Calculated properties

Sb2Si3O9 (space group P63/m) by the RPA on formation and cohesion (on r2SCAN's orbitals) -> cohesive energy in the random-phase approximation 5.40 eV per atom, compound formation energy from RPA total energies -2.47 eV per atom